Calculated properties

| Compound | Symmetry | Case | Functional | Remark | Photon energy of vertical emission on electron capture at charge +2, if radiative [eV] | E_abs for electron photoemission to the conduction band from q = +1 (vertical) [eV] |
|---|---|---|---|---|---|---|
| monoclinic HfO2 | P21/c, #14 | copper-scandium pair (Cu(i)–Sc(Hf)), net magnetization 0 μB (q = +2), 1 μB (q = +1) | HISS | such values missed their lab check | 4.16 | 6.55 |